DFT results

monolayer MoS2, after adsorbing 8.6 Cl per nm², removal of one surface atom as SCl2(g), 1.40 nm² cell | RPBE//r2SCAN+rVV10 (remark: not checked against measurements; a rebuilt layer, which a real surface needn't reach; an upper bound; its electronic state is in doubt) | removal energy (at the easiest site found, with any ligands taken from the surface) 1.03 eV
w-Al0.75Sc0.25N with 6.25% Zr and 2.08% compensating vacancies on the cation sublattice, (0001)-oriented film at +1% biaxial strain, single Al32Sc12Zr3N48 special quasirandom structure | r2SCAN+rVV10 | mean Born effective charge of N (perpendicular to c) -2.76 e | mean Born effective charge of N (along c) -3.00 e
GeH4(ads) on a-SiO2, OH site density 4.1 /nm², coverage 0.69 × 10¹⁴ cm⁻², molecular state | r2SCAN+rVV10 (remark: one small patch, and a learned potential made the glass; the surface is metastable, as it has a lower form) | net Bader charge on the adsorbate 0.02 e | vacuum level shift on adsorption -0.01 eV
4-hydroxypent-3-en-2-one (acetylacetone enol) adsorbed on the bare MgO (100) facet, coverage 0.71 × 10¹⁴ cm⁻², molecular state | rev-vdW-DF2//r2SCAN+rVV10 (remark: at best metastable, as a reacted form is lower in r2SCAN+rVV10) | adsorption energy (negative if bound) -0.75 eV
rhombohedral ZnInGaO4 (#160), fluorine interstitial (F_i), modeled as ordered, q = -1 defects at 1E20/cm³, no phonon scattering by electrons or holes | PBEsol (partly with r2SCAN force constants) + T-matrix and Boltzmann transport (remark: the same calculation in r2SCAN missed its lab check on dopants that give free carriers; the defect's scattering is probably a little low; the real, disordered material conducts heat much less well) | lattice thermal conductivity at 300 K (perpendicular to c) 21.5 W/(m K) | lattice thermal conductivity at 300 K (along c) 16.7 W/(m K)
reaction CH2* + O* → CH* + OH* on the Ru(10-15) surface | optB88-vdW//rev-vdW-DF2 (remark: not checked against measurements) | reaction energy (each species adsorbed separately) -0.19 eV
Ge(100)-(2×1) with H-Ge-Ge-H surface dimers (one H per dimer atom), inhibitor layer of (dimethylamino)trimethylsilane (bound by SiMe3(NMe2) + H* → SiC3H9* + C2H7N), supercell area of 1.28 nm² | r2SCAN+rVV10 (remark: this method missed its lab check on layers' densities and losses; this layer may not form) | reaction energy per added molecule (from 0 to 0.8 per nm²) -0.10 eV | reaction energy per added molecule (from 0.8 to 1.6 per nm²) -0.13 eV | reaction energy per added molecule (from 1.6 to 2.3 per nm²) 0.16 eV
bare Cu2O(111), ordered monolayer of the thiol C6H6S (R-SH → RS* + H*, R = phenyl, H* on a surface anion), 3.23 molecules per nm², 1 per cell | rev-vdW-DF2 (remark: this kind of calculation missed its lab check; such changes were mostly too negative; a non-stoichiometric surface may be more stable; includes a rearrangement of the surface) | change in work function on coating (the step in the vacuum level, with no band bending) -1.23 eV
Si0.5Ge0.5(100)-(2×1), with one H on each dimer atom, SiH2Cl2 adsorbed, 1.22 nm² cell | ωB97M-V//r2SCAN+rVV10 (remark: not checked against measurements; one random arrangement of the alloy) | molecular adsorption energy (negative if bound) -0.38 eV
a free-standing (11-20) film of 10 cation layers cut from wurtzite (P63mc) AlN, with 3 HF taken up on each face per 27 Å² cell | one-shot HSE06 on r2SCAN+rVV10 orbitals and geometries (remark: not checked against measurements; sensitive to the arrangement of H) | change in ionisation energy from the bare film (from the bulk band edge, mean of both faces) 0.91 eV
Zn at the bcc Mo Σ13 (510)[001] symmetric tilt boundary, site of lowest segregation energy, one solute atom per 0.76 nm² | r2SCAN | shortest Zn-Mo distance from the solute 2.55 Å | Bader charge of the Zn solute -0.33 e | Voronoi volume of the Zn solute 15.6 Å³
aqueous conversion of [Ce(OH)(H2O)7]³⁺ (dodecahedral, singlet) to [Ce(OH)(H2O)6]³⁺ (pentagonal bipyramidal, singlet), balanced with H2O(l) | ωB97M-V/SMD//B3LYP-D4 with no outer waters (remark: not checked against measurements) | standard Gibbs energy change at 25 °C 13.5 kJ/mol
cubic LaPt4In (#216), after r2SCAN structural relaxation | r2SCAN | product ρλ of resistivity and mean free path (constant mean free path) 20.0 ×10⁻¹⁶ Ω m²
clean (001) surface of C54-TiSi2, reaction Hf(NMe2)4 → C8H23HfN4* + H* (by C-H scission; Hf(NMe2)4 = tetrakis(dimethylamido)hafnium) at a full inhibitor layer of butylphosphonic acid (bound by BuPO3H2 → PC4H10O3* + H*; 3.8 per nm²), less one molecule per cell,, 1.57 nm² slab cell, gas phase at 10 Pa | transition-state theory on r2SCAN+rVV10 (remark: not checked against measurements; assumes that the H is carried off; the slab has a lower form; with estimated vibrations) | log10 of the net rate per site in s⁻¹, ignoring competing reactions (150 °C) -9.3 | log10 of the net rate per site in s⁻¹, ignoring competing reactions (250 °C) -8.9 | log10 of the net rate per site in s⁻¹, ignoring competing reactions (350 °C) -8.6
ZnO(0001) (wurtzite, hydroxylated, 5.6 bridging OH/nm²), adsorbed product of the step O-H* + GaMe3 → O-GaMe2* + CH4, at a coverage of 0.92/nm² | r2SCAN on r2SCAN+rVV10 geometries (remark: the slab has an unscreened polarization field; the product may have lower forms) | shift of the vacuum level by the adsorbate (relative to the adsorbate-free surface) 1.14 eV
the reaction NH2* → NH* + H* on Ru/Si-terminated CsCl-type RuSi(110) | harmonic transition-state theory on RPBE//rev-vdW-DF2 | log10 of the forward rate constant in s⁻¹ (200 °C) 1.6 | log10 of the forward rate constant in s⁻¹ (300 °C) 3.6 | log10 of the forward rate constant in s⁻¹ (400 °C) 5.0 | log10 of the backward rate constant in s⁻¹ (300 °C, per site at unit coverages) 4.2
the reaction IrH(CO)4(g) + 2 O2(g) → Ir(s) + 4 CO2(g) + 1/2 H2(g) | optB88-vdW//rev-vdW-DF2 (remark: this method missed its lab check, putting depositions too far uphill) | electronic reaction energy -10.08 eV | reaction free energy with each gas at 1 bar (200 °C) -10.50 eV | reaction free energy with each gas at 1 bar (300 °C) -10.60 eV | reaction free energy with each gas at 1 bar (400 °C) -10.71 eV
antipolar HfO2 (orthorhombic, Pbca, No. 61) with cation-site occupancies of 6.25% La and 6.25% Al and a compensating O-site vacancy fraction of 3.12%, cell and ions relaxed to zero stress, single Hf28La2Al2O62 SQS cell | r2SCAN+rVV10 | mean Bader charge of La 2.14 e | mean Bader charge of Hf 2.72 e | mean Bader charge of Al 2.59 e | mean Bader charge of O -1.38 e
gas-phase dissociative electron attachment e⁻ + AgCp → Ag⁻ + Cp | r2SCAN-D4//ωB97X-D3(BJ) (remark: not checked against measurements) | thermochemical threshold energy at 0 K 0.24 eV
one Nb atom on free-standing pristine monolayer 1H-NbS2 | r2SCAN+rVV10 on rev-vdW-DF2 geometries (remark: this method missed its lab check; noisy, as this method makes the sheet falsely magnetic) | binding energy (at its deepest site, against the free atom, positive if bound) 6.37 eV | energy relative to the free atom (at the transition state for passing through) -3.48 eV
Ir cluster with 2 atoms on Ag(111), without surface reaction | RPBE (remark: the same calculation in r2SCAN+rVV10 missed its lab check) | energy of the heaped or upright form less the flat-lying form 1.13 eV
tetragonal Ca2Pd3Sb4 (#139), after r2SCAN structural relaxation | HSE06 + Boltzmann transport with a constant mean free path (remark: the same calculation in r2SCAN missed its lab check; a component's sign depends on the scattering that is assumed; may not be converged; so anisotropic that a polycrystal's value can lie far from the mean) | ordinary weak-field Hall coefficient at 295 K (negative if electron-like) (field along a) 0.979 ×10⁻¹⁰ m³/C | ordinary weak-field Hall coefficient at 295 K (negative if electron-like) (field along c) 0.557 ×10⁻¹⁰ m³/C | ordinary weak-field Hall coefficient at 295 K (negative if electron-like) (averaged over directions) 0.839 ×10⁻¹⁰ m³/C
reaction of adsorbed NH3 with adsorbed Cl to form adsorbed NH2 and HCl on silicon-terminated RhSi(011) (MnP-type structure with b < a < c) | harmonic transition-state theory on rev-vdW-DF2 (remark: this method missed its lab check on barriers) | log10 of the backward rate constant in s⁻¹ (300 °C, per site at unit coverages) 12.4
orthorhombic TiSi (#62), (110)-oriented surface, outer planes as cut: Ti/Si/Si/Ti at depths of 0.0/0.4/0.7/1.1 Å, axes: 6.5 × 3.6 × 5.0 Å | optB88-vdW//rev-vdW-DF2 (remark: not checked against measurements) | work function 4.26 eV
hydroxylated (-111) surface of monoclinic HfO2, bearing 2.3 terminal and 2.3 bridging OH groups per square nanometre, reaction O-H* + O-Hf(OH)3* → (O)2Hf(OH)2* + H2O (condensation; following O-H* + HfCl4 → O-HfCl3* + HCl and then O-HfCl3* + H2O → O-HfCl2(OH)* + HCl and then O-HfCl2(OH)* + H2O → O-HfCl(OH)2* + HCl and then O-HfCl(OH)2* + H2O → O-Hf(OH)3* + HCl; the grafted Hf is bonded to two O and one OH of the surface), surface supercell of 1.31 nm² | r2SCAN+rVV10 | zero-point correction to the activation barrier -0.09 eV | zero-point correction to the reaction energy (to the separated products) -0.11 eV
HfO2:La,Ti (P21/c monoclinic), La on 12.5% and Ti on 6.25% of cation sites, compensating vacancies on 3.12% of O sites, cell and ions relaxed to zero stress, single Hf26La4Ti2O62 SQS cell | r2SCAN+rVV10 | mean Born effective charge of La 4.29 e | mean Born effective charge of Hf 5.13 e | mean Born effective charge of Ti 5.02 e | mean Born effective charge of O -2.59 e
Cl-covered Si(111), reaction SiH4(g) + Cl* → H* + SiH3Cl(g) (exchange with a surface group; the two bonds swap partners) at a surface Si atom, 1.15 nm² cell | RPBE//r2SCAN+rVV10 (remark: not checked against measurements) | activation barrier (from the adsorbed state) 2.56 eV | transition-state energy (relative to the separated reactants) 2.62 eV | reverse barrier (from the adsorbed products) 2.82 eV | overall barrier (largest rise from any state to a later one, desorption included) 2.62 eV
Al3Sc (L12, Cu3Au structure type), Σ5 (210)[001] symmetric tilt GB, Cu on Sc site, 1 solute atom per 1.12 nm² | r2SCAN (remark: not checked against measurements) | Rice-Wang change in the work of separation per solute atom (negative if embrittling) (solute left where the cleavage finds it) 0.50 eV | change in the work of separation per area (solute left where the cleavage finds it) 0.07 J/m² | free-surface segregation energy from a substitutional site in bulk Al3Sc (negative if bound) (solute left where the cleavage finds it) -0.74 eV
the reaction cyclo[C(CH2)CHCHCHCH]* + O* → cyclo[C(CH2)CCHCHCH]* + OH* on Pt(111) | optB88-vdW//rev-vdW-DF2 (remark: the same calculation in rev-vdW-DF2 missed its lab check) | activation barrier from the separately adsorbed reactants 1.53 eV
the gas-phase reaction HF + cyclo[CH2SiH2CH2SiH2] → CH3SiH2CH2SiH2F, second reactant: a molecular model of a carbosilane ring of two Si; surface modeled: a low-k organosilicate | ωB97X-D3(BJ) | H-F distance (reacting bond in the first reactant) 0.93 Å | H-F Mayer bond order (reacting bond in the first reactant) 0.97 | Si-C distance (reacting bond in the second reactant) 1.89 Å | Si-C Mayer bond order (reacting bond in the second reactant) 1.03 | Hirshfeld charge on the Si at the reaction site in the second reactant 0.34 e
gaseous As(SH)2⁻, anion of: bis(sulfanyl)arsenic | ωB97M-V//ωB97X-D3(BJ) | ground-state spin multiplicity 1
4H-SiC (#186), fluorine–oxygen complex (F_i–O_i), 4H, q = +1, Cs symmetry | r2SCAN | bond length O-C (at the defect) 1.391 Å | bond length F-C (at the defect) 1.449 Å | net spin moment 0 μB